First-principles data

r2SCAN+rVV10 with HSE06 band edges predicts that trigonal SrZn2P2(0001) grown on tetragonal Ba2ZnN2(001), coincidence cell 3 has a valence offset (film less substrate) of 0.0579 eV and a conduction offset (film less substrate) of 0.320 eV.

r2SCAN+rVV10 with HSE06 band edges predicts that tetragonal CuAlSe2(101) grown on hexagonal MoSe2(0001) has a valence offset (film less substrate) of -0.306 eV and a conduction offset (film less substrate) of 0.602 eV.

r2SCAN+rVV10 with HSE06 band edges predicts that R-3 ScCl3(0001) on P-3m1 Ge2Sb2Te5(0001) has a valence offset (film less substrate) of -4.24 eV and a conduction offset (film less substrate) of 0.581 eV.

r2SCAN+rVV10 predicts that I-43d Y2C3(100) on Fm-3m Cu(100) has a work of separation of 2.08 J/m², a shortest distance across of 2.00 Å and a contact potential of -1.20 eV.